{"compound": "HfGe3O8", "space_group": "Cmmm", "system": "nitrogen incorporated on the oxygen sublattice (site 1 of 3), x_N = 12.5%", "method": "r²SCAN", "net magnetic moment of the simulation cell (spin only) [μB]": 1}
{"compound": "Sc2Ge2S5", "space_group": "P-3m1", "system": "chlorine incorporated on the sulfur sublattice (next to 3 Ge and 3 Sc), 1 out of 20", "method": "LDA", "remark": "doubtful: the moment doesn't fit the electron count, so bands are partly filled on this k-mesh", "net magnetic moment of the simulation cell (spin only) [μB]": 0.551, "largest single-site spin moment (m_max) [μB]": 0.094}